compound  space group  functional  result
Ba6Cu9O20Y3  Pmmm, orthorhombic  r2SCAN meta-GGA  formation energy from the elements -2.08 eV atom⁻¹
AgAuSn2Te4  P2/m  r²SCAN+rVV10  ωp 4.82 eV; square root of the mean-square Fermi velocity 8.44 ×10⁵ m/s; interconnect figure of merit ρλ 19.8 ×10⁻¹⁶ Ω m²; plasma frequency along the direction where it is lowest 4.69 eV; plasma frequency along the direction where it is highest 4.96 eV; product of resistivity and electron mean free path along the most favourable axis 18.9 ×10⁻¹⁶ Ω m²